formula	symmetry	case	functional	remark	result
anhydrite (CaSO4)	Cmcm	-4.5% biaxial strain in the (010) plane	PET-MAD-S 1.6 (machine-learned potential)	-	strain energy 27.96 meV per atom; ⟨σ∥⟩ (tension positive) -8.567 GPa
wurtzite AlAs	P63mc	+3.6% biaxial strain in the (10-10) plane, other dimensions held	GFN1-xTB (tight binding)	-	strain energy 24.95 meV per atom; ⟨σ∥⟩ (tension positive) 4.667 GPa
H2ZnSO5	P-1	(100) plane strained biaxially by -1.2%	PBEsol+D3(BJ)	-	strain energy 1.358 meV per atom; ⟨σ∥⟩ (tension positive) -2.013 GPa
WSeTe	-	two-dimensional (2D) nanosheet, under an in-plane biaxial strain of +1.2%	MACE-MPA-0 (machine-learned potential)	-	strain energy 4.250 meV per atom; mean normal membrane stress (tension positive) 1.636 N/m
WMo	Cmmm	+1.5% uniaxial strain along [001]	DFT (PBE)	doubtful	strain energy 3.354 meV per atom
In4As3P	P-43m	+1.5% strain applied along the [001] axis	GFN1-xTB (tight binding)	-	strain energy 0.575 meV per atom; uniaxial stress (tension positive) 0.466 GPa
In3GaAl2N6	P3m1	-1% strain applied along the [0001] axis	DFT (PBEsol)	-	strain energy 1.026 meV per atom; uniaxial stress (tension positive) -2.395 GPa
In6N2As3Sb	P3m1	-3% strain applied along the [11-20] axis	PET-OMat-S (machine-learned potential)	-	strain energy 3.565 meV per atom; uniaxial stress (tension positive) -1.464 GPa
Ag8SnSe6	Pmn21	+1.5% biaxial strain in the (001) plane	PET-MAD-S 1.6 (machine-learned potential)	-	strain energy 1.517 meV per atom; ⟨σ∥⟩ (tension positive) 0.708 GPa
GeSb2Te4	-	two-dimensional (2D) nanosheet, +0.5% in-plane uniaxial strain perpendicular to the shortest lattice vector	rSCAN	-	strain energy 0.094 meV per atom; σ2D (uniaxial, tensile positive) 0.357 N/m
KYAg10	P6/mmm	-0.8% uniaxial strain along [1-100]	PET-OMAD-S (machine-learned potential)	-	strain energy 0.329 meV per atom; uniaxial stress (tension positive) -0.650 GPa
MoSiC2	P3m1	(10-10) plane strained biaxially by +2.4%	PET-OMat-S (machine-learned potential)	-	strain energy 15.27 meV per atom; ⟨σ∥⟩ (tension positive) 8.972 GPa
Al2PAs	R3m	under biaxial strain of +2.4% in the (0001) plane, other dimensions fixed	DFT (PBE)	-	strain energy 13.86 meV per atom; ⟨σ∥⟩ (tension positive) 4.014 GPa
GeTi3O8	R3m	under biaxial strain of +3.6% in the (0001) plane, other dimensions fixed	DFT (LDA)	-	strain energy 39.22 meV per atom; ⟨σ∥⟩ (tension positive) 7.197 GPa
ZrPtSe2Te2	-	two-dimensional (2D) nanosheet, under an in-plane biaxial strain of -1.5%	DFT (r2SCAN)	-	strain energy 4.886 meV per atom; mean normal membrane stress (tension positive) -1.252 N/m
Ti2N2O	Cmc21	+1% strain applied along the [100] axis	DFT (PBE)	-	strain energy 0.549 meV per atom; uniaxial stress (tension positive) 1.066 GPa
Ge2SbGaTe5	P3m1	(0001) plane strained biaxially by +1%	PBE+rVV10L	-	strain energy 1.076 meV per atom; ⟨σ∥⟩ (tension positive) 0.649 GPa
Ge2Si3	Cm	(010) plane strained biaxially by -1%	Tersoff (force field)	-	strain energy 2.603 meV per atom; ⟨σ∥⟩ (tension positive) -1.992 GPa
CdS	P3m1	(0001) plane strained biaxially by -1.5%	PET-OMat-S (machine-learned potential)	-	strain energy 3.495 meV per atom; ⟨σ∥⟩ (tension positive) -1.438 GPa
Sn3Si2Ge5	R3m	+1.6% strain applied along the [0001] axis	MACE-MPA-0 (machine-learned potential)	-	strain energy 1.688 meV per atom; uniaxial stress (tension positive) 1.294 GPa
WMoO6	Fm-3m	(001) plane strained biaxially by +1.2%	DFT (PBE)	-	strain energy 4.188 meV per atom; ⟨σ∥⟩ (tension positive) 6.122 GPa
CdHgSeTe	Pmm2	(001) plane strained biaxially by -1%	r²SCAN+rVV10	-	strain energy 0.795 meV per atom; ⟨σ∥⟩ (tension positive) -0.389 GPa
TaNb3W4Mo4	Cm	-3% strain applied along the [100] axis	DFT (PBE)	-	strain energy 13.14 meV per atom; uniaxial stress (tension positive) -8.537 GPa
GdScO3	Pnma	(001) plane strained biaxially by -1.5%	SevenNet-0 (machine-learned potential)	-	strain energy 4.901 meV per atom; ⟨σ∥⟩ (tension positive) -4.149 GPa
TaNb4N5	Amm2	(001) plane strained biaxially by +1.5%	PET-OMat-S (machine-learned potential)	-	strain energy 10.93 meV per atom; ⟨σ∥⟩ (tension positive) 10.21 GPa
smithsonite (ZnCO3)	-	+1% strain applied along the [1-100] axis	DFT (PBEsol)	-	strain energy 0.488 meV per atom; uniaxial stress (tension positive) 1.868 GPa
β-GaN	-	under biaxial strain of +2.4% in the (001) plane, other dimensions fixed	DFT (LDA)	-	strain energy 16.30 meV per atom; ⟨σ∥⟩ (tension positive) 9.216 GPa
pyrochlore Bi2Ru2O7	-	(001) plane strained biaxially by +1%	PET-OMat-S+D3(BJ) (machine-learned potential)	-	strain energy 2.246 meV per atom; ⟨σ∥⟩ (tension positive) 2.843 GPa
InGa5P3As3	Pm	-4.5% uniaxial strain along [100]	MACE-MPA-0 (machine-learned potential)	-	strain energy 14.67 meV per atom; uniaxial stress (tension positive) -4.394 GPa
Hf4AlN3	P63/mmc	(0001) plane strained biaxially by +1.5%	PET-MAD-S 1.6 (machine-learned potential)	-	strain energy 5.960 meV per atom; ⟨σ∥⟩ (tension positive) 4.682 GPa
B2 ScRu	Pm-3m	-1.5% uniaxial strain along [110]	SevenNet-l3i5 (machine-learned potential)	-	strain energy 1.190 meV per atom; uniaxial stress (tension positive) -1.524 GPa
NbVO5	Cc	+1.5% strain applied along the [001] axis	DFT (PBE)	-	strain energy 0.734 meV per atom; uniaxial stress (tension positive) 1.590 GPa